| crystal | space group | system | lab value | functional | remark | result |
|---|---|---|---|---|---|---|
| LaPt3Si | P4mm | - | superconducting temperature 0.6 K | isotropic Eliashberg theory in r2SCAN | - | T_c (iso. Eliashberg, r2SCAN) 1.6 K |
| Tl2ThSnTe4 | P2/c | - | - | r2SCAN+rVV10 | without LO-TO splitting | highest optical phonon frequency at Γ 138 cm⁻¹ |
| YBe2 | Fd-3m | - | - | r2SCAN meta-GGA | - | formation energy from the elements 0.1 eV atom⁻¹ |
| SnGeF4 | P21 | - | - | HSE06 hybrid DFT | - | calculated electronic band gap 4.8 eV |
| CsHBr2 | I4/mcm | - | - | HSE06 hybrid DFT | - | calculated minimum vertical gap between the valence and conduction bands 5.82 eV |
| HfSeS2 | P21/m | - | - | r2SCAN, of the electrons alone | - | linear birefringence 0.676; RI 2.709 |
| antimonyl iodide | P4/nmm | - | - | vdW-DF3-opt2 | - | formation energy from the elements -0.9 eV atom⁻¹ |
| TiNiBe2 | Fm-3m | - | - | r2SCAN meta-GGA | - | crystal density 4.99 g/cm³; energy relative to competing phases 106 meV/atom; cohesive energy (E_coh) 4.52 eV atom⁻¹; D(E_F) 0.52 per eV per atom |
| Li4Ba3SrF12 | Im-3m | - | - | GGA-PBEsol | - | high-frequency dielectric constant ε_∞ 2.64; frequency of the softest optical mode at the Brillouin-zone center 33 cm⁻¹; maximum phonon frequency ω_max at Γ (with NAC) 514 cm⁻¹ |
| Ga2SbP | P-4m2 | - | - | r2SCAN, on the structure from HSE06, of the electrons alone, at long wavelengths | - | n (r²SCAN) 3.561; r²SCAN-calculated refractive index anisotropy Δn 0.033 |
| Y2ScSi2 | P4/mbm | - | - | r2SCAN+rVV10 | - | ν_NQR of the highest-frequency ⁴⁵Sc line 3.00 MHz |
| CsNaTiO3 | I4mm | - | - | r2SCAN meta-GGA | - | cell volume per atom 15 Å³/atom |
| RbYSe2 | R-3m | - | - | r2SCAN+rVV10 | - | calculated minimum vertical gap between the valence and conduction bands 3.07 eV |
| K2BaSrAs2 | R3m | - | - | r2SCAN+rVV10 | - | cell volume per atom 37 Å³/atom |
| CaCu2P2 | P-3m1 | - | - | r2SCAN meta-GGA | - | net spin moment 0.0 μB per atom |
| AlSnAsO6 | P312 | - | - | HSE06 hybrid DFT | - | calculated minimum vertical gap between the valence and conduction bands 3.71 eV; crystal density 5.98 g/cm³; energy relative to competing phases 45 meV/atom |
| Ca2InS2Br3 | C2/m | - | - | r2SCAN+rVV10 | - | conduction-band density of states effective mass 0.69 m₀; lightest principal electron mass 0.21 m₀; effective electron mass m_n* in the direction of largest mass 9.43 m₀; energy of the next band above the CBM at the same k-point, relative to the CBM 0.65 eV; hole DOS mass 1.76 m₀; smallest principal effective mass of holes 0.55 m₀ |
| TmHg2Zn | Fm-3m | - | - | GGA-PBEsol | - | PBEsol orientation-averaged coefficient of linear thermal expansion α at room temperature in the full quasiharmonic approximation 24.6 ×10⁻⁶ K⁻¹; fraction of the positive thermal expansion canceled by negative-Grüneisen modes at room temperature (PBEsol) 0.0 % |
| alpha-Ga4GeO8 | - | - | - | r2SCAN meta-GGA | - | low-frequency dielectric constant 10 |
| CuSi2P3 | Cc | - | - | r2SCAN meta-GGA | - | electron effective mass 0.37 m₀ |
| zircon-type lanthanum(III) phosphate | - | temperature: 300 | - | Boltzmann equation in PET-OMat, on a structure that the potential relaxed and DFT didn't | - | coherence (tunnelling) conductivity normalised to total κ_L at room temperature (BTE, MLIP force constants) 3 %; MLIP-BTE ratio of four-phonon to total scattering for heat-conducting modes at room temperature 7 %; mean free path above which phonons carry half of the heat at room temperature (Boltzmann transport, machine-learned potential) 36.6 nm |
| CaPtSn | Pnma | - | - | r2SCAN meta-GGA | - | calculated electronic band gap 0.0 eV |
| Ba3CaPt2 | R3m | - | - | r2SCAN meta-GGA | - | width of the photon-energy interval showing hyperbolic behaviour 0.00 eV; C*_ab 25; lightness in CIE L*a*b* colour space 69; redness (a*) -8; CIELAB yellow-blue coordinate b* 24; minimum principal-axis plasma energy ħω_p,min 2.12 eV |
| GaHF2 | P4/nmm | - | - | HSE06+D3 | - | calculated electronic band gap 5.7 eV |
| caesium aluminate | Fd-3m | - | - | r2SCAN, of the electrons alone, at long wavelengths | - | RI 1.753; linear birefringence 0.000 |
| rubidium cyanate | P4/nmm | - | - | r2SCAN meta-GGA | - | net spin moment 0.0 μB per atom |
| KCu2S2 | I4/mmm | - | - | r2SCAN, from the Fermi surface | - | average plasma frequency 2.56 eV |
| Cs2Ge2Br3Cl3 | P1 | - | - | r2SCAN+rVV10 | - | cell volume per atom 34 Å³/atom |
| Sn3Ir2Te3 | R-3 | - | - | r2SCAN+rVV10 | - | formation energy from the elements -0.4 eV atom⁻¹ |
| Rb2ZrOCl4 | P4/mmm | - | - | r2SCAN+rVV10 | - | formation energy from the elements -2.5 eV atom⁻¹ |
| Ti2SiAsTe2 | P-4m2 | - | - | r2SCAN meta-GGA | - | electron-phonon resistivity at 300 K 19 μΩ-cm |
| perovskite HoTiO3 | - | - | - | r2SCAN meta-GGA | 4f moments left out | net spin moment 0.2 μB per atom |